DFT results

With PBEsol, we obtain for the (010) surface of Na2CdSnSe4 (space group C2/m) (4.0 Å film) an ionization potential of 5.62 eV.

Calculations on the (110) surface of GeSe2 (space group Pa-3) (9.6 Å film) with PBEsol yield an ionization potential of 4.55 eV.

Calculations on a (001)-oriented β-zinc diphosphide surface (film thickness 11.2 Å) with LDA yield an ionization potential of 5.35 eV.

Calculations on a (010)-oriented surface of cerussite (lead carbonate) (film thickness 10.5 Å) with PBE yield an ionization potential of 6.74 eV.

With revPBE+D3, we obtain for the (110) surface of SrCaPBr (space group P4/mmm) (9.2 Å film) an ionization potential of 3.17 eV.

With PBE, we obtain for a (010)-oriented ordered Hf0.5Ti0.5O2 surface (space group P2_1/m, #11) (film thickness 7.7 Å) an ionization potential of 7.42 eV.

With WC, we obtain for an ultrathin sheet of silicon arsenide (SiAs) an ionization potential of 5.36 eV.

When ZnO (P63mc) is measured, the ionisation energy is 7.47 eV (valence band maximum relative to vacuum). Calculations on a (110)-oriented surface of zinc oxide (ZnO) (space group F-43m, #216) (film thickness 8.1 Å) with PBEsol yield an ionization potential of 5.99 eV.